Ge1 S1 Se1, sheet, two layers, turned 180°, S over S / LDA (remark: doubtful) / work function 5.69 eV
O8 Ti1 V2 W1 [P2], 2 + 2 superlattice / r2SCAN / density ρ 6.075 g/cm^3 / mean NN distance 1.904 Å / unit-cell edge length a 4.547 Å / unit cell dimension b 11.08 Å / unit-cell parameter c 5.008 Å / lattice parameter β (conventional cell) 90.18 degrees
Mg2SeS [P4/nmm], 2 + 2 superlattice / r2SCAN / density ρ 3.492 g/cm^3 / mean NN distance 2.592 Å / unit-cell edge length a 3.775 Å / unit-cell parameter c 10.65 Å / avg. distance from Se to its 6 NNs 2.697 Å / avg. distance from S to its 6 NNs 2.638 Å
Br2 Ni1, sheet / rSCAN / largest on-site spin moment 1.535 Bohr magnetons